First-principles data

missing O atom near the interface of amorphous HfO2 with amorphous In2O3, d_int = 6.5 Å (in a-In2O3, from interface #1)
functional: HISS
remark: one site in one model; shallow levels aren't counted; a lower structure may be missing
stable charge state across the a-In2O3 band gap: 2 e